Computed values

HSE gives C on B's site next to a vacancy of N in h-BN [P63/mmc] (at the measured lattice, charge +1, spin 1/2, about C2v symmetry) a net unpaired spin on all boron atoms combined of 0.35 electrons, a net unpaired spin on all carbon atoms combined of 0.58 electrons and a net unpaired spin on all nitrogen atoms combined of 0.07 electrons.